Rb3YPu2Te6 (C2/m) | HSE06 hybrid DFT | calculated bandgap energy: 1.96 eV
AgGaSiO4 (I-4) | HSE06 hybrid DFT | calculated bandgap energy: 3.58 eV
CsK<sub>2</sub>AgI<sub>4</sub> (Cmcm) | r2SCAN+rVV10 | calculated bandgap energy: 3.37 eV
TbMn<sub>2</sub>Ge<sub>2</sub> (I4/mmm) | r2SCAN meta-GGA (remark: 4f levels left out) | calculated bandgap energy: 0.00 eV
rocksalt strontium monosulfide (Fm-3m) | HSE06 hybrid DFT | calculated bandgap energy: 3.44 eV; vs experiment: band gap 4.3 eV (rock salt, indirect)
NiRuP<sub>4</sub> (P2/m) | HSE06 hybrid DFT | calculated bandgap energy: 0.00 eV
LaY<sub>2</sub>Te<sub>4</sub> (Cmcm) | HSE06 hybrid DFT | calculated bandgap energy: 0.00 eV
NiCr<sub>3</sub>S<sub>6</sub> (R-3) | HSE06 hybrid DFT | calculated bandgap energy: 0.00 eV